First-principles data

Task: estimate the PBEsol result for tetragonal WB (-3% uniaxial deformation along [110], cell otherwise fixed) (remark: doubtful: the average over energy may be far from the value at the Fermi level itself, and can even change the other way).
Answer: density of states within about 0.2 eV of the Fermi energy 0.289 states/eV per atom

Task: estimate the AM05 result for cubic perovskite CsGeI3.
Answer: bulk modulus B 19 GPa